Calculated properties

At the PBEsol ΔSCF on HSE06 geometries level, a Hf atom (bonded to 5 O at 1.93 to 2.77 Å and 1 Si at 2.79 Å; 1.6 Å from the defect's centre; 1.7 Å into the amorphous HfSiO4 from the interface) at an O vacancy (charge 0; 0.4 Å into the amorphous HfSiO4 from the interface) in a stack of HfSiO4 on Si(001) (remark: atoms' shifts narrowly missed their lab check; one small model of the interface; the frozen core made Hf's shifts 21% too large in test molecules) shows a core-level Hf 4f binding-energy shift (relative to the same atom without the defect) of -0.52 eV, an initial-state part of the Hf 4f shift (relative to the same atom without the defect) of -0.09 eV and a final-state (screening) part of the Hf 4f shift (relative to the same atom without the defect) of -0.43 eV.

According to HSE06 ΔSCF, a Hf atom (bonded to 6 O at 2.02 to 2.64 Å and 1 Si at 2.69 Å; 1.9 Å from the defect's centre; 1.1 Å into the monoclinic HfO2 from the interface) at an O vacancy (charge -1; spin moment 1 μB; 0.6 Å into the amorphous SiO2 from the interface) in a stack of monoclinic HfO2(001) on amorphous SiO2 (remark: atoms' shifts narrowly missed their lab check; one small model of the interface; the mean of any spin-split line; the frozen core made Hf's shifts 21% too large in test molecules) has a core-level Hf 4f binding-energy shift (relative to the same atom without the defect) of -2.07 eV.